Computed values

* GaAs(110) + 2.2 O/nm² (adsorbed on the bare surface), 1.35 nm² cell: r²SCAN+rVV10 (remark: a rebuilt layer, which a real surface needn't reach; from a provisional projection) mean O-Ga ICOHP (added O bonded to 1 As and 1 Ga, with at least one of those over 0.6 Å above it) -6.11 eV, mean O-Ga bond order ICOBI (added O bonded to 1 As and 1 Ga, with at least one of those over 0.6 Å above it) 0.65, mean O-As ICOHP (added O bonded to 1 As and 1 Ga, with at least one of those over 0.6 Å above it) -8.58 eV, mean O-As bond order ICOBI (added O bonded to 1 As and 1 Ga, with at least one of those over 0.6 Å above it) 1.04